Formula  Space group  Method  G [GPa]  Young's modulus [GPa]
LuCuO2  R-3m  r2SCAN+rVV10  39  107
CuHg2GaSe4  I-4  r2SCAN+rVV10  20  54